Calculated properties

Sr₁₃Al₆Ge₈O (#12) by DFT (r2SCAN) -> average Bader charge of Sr 1.35 e, average Bader charge of Al 0.40 e, average Bader charge of Ge -2.31 e, average Bader charge of O -1.54 e
V₂Pd₈Sb (#12) by DFT (r2SCAN) -> average Bader charge of V 1.20 e, average Bader charge of Pd -0.37 e, average Bader charge of Sb 0.58 e
CrSn₂Se₄ (#55) by DFT (r2SCAN) -> average Bader charge of Cr 1.26 e, average Bader charge of Sn 0.96 e, average Bader charge of Se -0.80 e
Sc₆CS₂ (#14) by DFT (r2SCAN) -> average Bader charge of C -2.37 e, average Bader charge of S -1.85 e
HfIrPdZn (#119) by DFT (r2SCAN) -> average Bader charge of Hf 1.80 e, average Bader charge of Ir -1.38 e, average Bader charge of Pd -0.71 e, average Bader charge of Zn 0.29 e
HgNb₂O₆ (#12) by DFT (r2SCAN) -> average Bader charge of Hg 1.22 e, average Bader charge of Nb 2.81 e, average Bader charge of O -1.14 e
Rb2Sc2US6 (C2/m) by r2SCAN+rVV10 -> average Bader charge of Rb 0.82 e, average Bader charge of Sc 1.88 e, average Bader charge of U 2.13 e, average Bader charge of S -1.26 e
Y₆Cu₅Zn (#65) by DFT (r2SCAN) -> average Bader charge of Y 1.50 e, average Bader charge of Cu -1.52 e, average Bader charge of Zn -1.39 e